First-principles data

Crystal & Space group & Method & Shear modulus [GPa] & Young's modulus [GPa] & Poisson ratio & Density [g/cm³] & Hydrostatic bulk modulus [GPa] & Universal anisotropy index \\
\hline
Mg3HfPd4 & I4/mmm, #139 & r²SCAN & 34.3 & 93.5 & 0.36 & 8.54 & 114 & 1.9 \\